First-principles data

ordered ZnSe0.5S0.25Te0.25 (No. 8)
functional: DFT (r2SCAN)
mass per unit volume: 5.152 g cm⁻³
average nearest-neighbour interatomic distance: 2.426 Å
unit cell dimension a: 14.98 Å
lattice parameter b: 4.037 Å
c-axis lattice parameter: 6.975 Å
lattice angle β of the conventional cell: 117.7 °

Rb2KInI2Br2 (P2/m)
functional: optB88-vdW
remark: doubtful: it includes the strain energy of another functional's geometry
ΔEf: -1.65 eV atom⁻¹

K3AgBr3I (Cm)
functional: DFT (PBEsol)
remark: without LO-TO splitting
ω_max(Γ): 158 cm⁻¹

zinc-blende gallium nitride, under an applied pressure of 12 GPa
functional: DFT-LDA
calculated band gap: 2.29 eV
experimental value: GaN (zincblende, F-43m) at ambient pressure: band gap = 3.3 eV (0 K)